Computed values

1. 4H-silicon carbide, magnesium interstitial, 4H, q = +2, n_def = 1×10²⁰ cm⁻³, without phonon-carrier scattering, isotropic average: HSE06 (partly with r2SCAN force constants) + T-matrix and Boltzmann transport (remark: the same calculation in r2SCAN missed its lab check on dopants that give free carriers; the defect's scattering is probably a little low; from a small supercell, whose images affect the defect strongly) lattice thermal conductivity at 300 K (with only the defect's force-constant change, as if it had no mass) 330 W/(m K)
2. β-Ga2O3 (C2/m), Li on Ga's site, tetrahedral Ga site, charge -2, no free-carrier scattering, 1e20 defects/cm³, averaged over directions: r2SCAN + T-matrix and Boltzmann transport (remark: this method missed its lab check on dopants that give free carriers; the change in the bonds probably reaches beyond the atoms calculated) lattice thermal conductivity at 300 K (with only the defect's mass change) 17.8 W/(m K)
3. w-aluminum nitride, hydrogen incorporated on the nitrogen sublattice, 1E20 defects/cm3 of charge -2, H shifted off its lattice site (interstitial-like, adjacent vacancy), phonon scattering by carriers not included: r2SCAN + T-matrix and Boltzmann transport (remark: this method missed its lab check on dopants that give free carriers; the defect's scattering is probably a little low; its structure depends on the supercell's size) lattice thermal conductivity at 300 K (perpendicular to c) 149 W/(m K), lattice thermal conductivity at 300 K (along c) 148 W/(m K)
4. indium gallium zinc oxide (R3m, no. 160), tin incorporated on the zinc sublattice, orientationally averaged, ordered configuration, 1×10²⁰ cm⁻³ defects in the +2 charge state, without scattering by free carriers: HSE06 (partly with r2SCAN force constants) + T-matrix and Boltzmann transport (remark: the same calculation in r2SCAN missed its lab check on dopants that give free carriers; the real, disordered material conducts heat much less well) lattice thermal conductivity at 300 K (with only the defect's mass change) 22.9 W/(m K)
5. diamond-cubic Ge (Fd-3m), H on Ge's site, charge -3, H relaxed off the site, like an interstitial beside a vacancy, no free-carrier scattering: PBEsol (partly with r2SCAN force constants) + T-matrix and Boltzmann transport (remark: the same calculation in r2SCAN missed its lab check on dopants that give free carriers; rough, as its electronic state depends on the k-points; the host's gap nearly or wholly closes in this functional; rough, as an atom is too loosely held to be harmonic; sensitive to a small gap between the defect's levels) lattice thermal conductivity at 300 K (1e17 defects/cm³) 49.4 W/(m K), lattice thermal conductivity at 300 K (1e18 defects/cm³) 46.0 W/(m K), lattice thermal conductivity at 300 K (1e19 defects/cm³) 33.0 W/(m K), lattice thermal conductivity at 300 K (1e20 defects/cm³) 14.1 W/(m K)